We ran r²SCAN on Zn2CuPt2Ti2Mg (P-4m2) and found that its volume per atom is 14.7 Å3/atom.

We ran r²SCAN+rVV10 on GaI2Cl (P-1) and found that its theoretical direct gap Eg,dir with spin-orbit coupling included is 2.36 eV.

We ran r²SCAN on Hf2AsPS2 (Imm2) and found that its avg. Bader vol. (Hf) is 12.4 Å3, its avg. Bader vol. (As) is 21.6 Å3, its avg. Bader vol. (P) is 20.9 Å3 and its avg. Bader vol. (S) is 21.1 Å3.

We ran r²SCAN on Pd5ZrP (P4/mmm) and found that its plasma energy is 2.79 eV, its RMS Fermi velocity is 3.63 ×10⁵ m/s, its ρ·λ is 25.4 ×10⁻¹⁶ Ω m², its plasma frequency along the direction where it is lowest is 2.73 eV, its maximum plasma frequency is 2.82 eV and its product of resistivity and electron mean free path along the most favourable axis is 22.5 ×10⁻¹⁶ Ω m².

When Cs2Pd2NpSe4 (C2/m) is calculated with HSE06, the theoretical electronic band gap is 0.00 eV.

We ran r²SCAN+rVV10 on PaRbPo3 (P63/mmc) and found that its D(EF) is 0.17 per eV per atom.

When ErKCl4 (C2/c) is calculated with r²SCAN+rVV10 shifted to the HSE06 gap (remark: 4f levels left out), the energy at which direct absorption first reaches 1 per micrometre is 6.61 eV, the theoretical onset energy in excess of the band gap Eg is 0.18 eV, the energy at which direct absorption first reaches 10 per micrometre is 6.79 eV, the α at 589 nm (direct transitions only) is 0.00 per μm and the maximum theoretical PV efficiency for a 0.5-micrometer-thick absorber (direct absorption only) is 0.0 %.

We ran r²SCAN on AuAgSr (Pnma) and found that its reflectance at a wavelength of 450 nm is 64 %, its reflectance at a wavelength of 550 nm is 61 %, its reflectance at a wavelength of 633 nm is 56 % and its reflectance at a wavelength of 650 nm is 54 %.

We ran r²SCAN on In3Mg4 (Immm) and found that its average Mg Bader charge is 1.34 e and its average In Bader charge is -1.78 e.

When SrRu2P2 (I4/mmm) is calculated with r²SCAN, the σ_abs/V for a small spherical nanoparticle in water at λ = 400–700 nm is 17 μm²/μm³ and the σ_abs/V for a small spherical nanoparticle in water at λ = 700–1350 nm is 6.6 μm²/μm³.

When Al4Ir5Zr (P4/mmm) is calculated with r²SCAN, the unscreened Drude plasma energy is 5.21 eV, the smallest principal Drude plasma energy ħω_p is 4.89 eV, the lowest plasmon energy is 23.91 eV, the solar energy absorption of an opaque layer is 48 %, the light transmittance τv of a 10 nm layer is 28 % and the energy width ΔE of the hyperbolic window is 0.00 eV.

When ordered HfAs0.25P0.75 (R-3m) is calculated with r²SCAN, the density of states at the Fermi energy including spin-orbit interaction is 0.39 per eV per atom.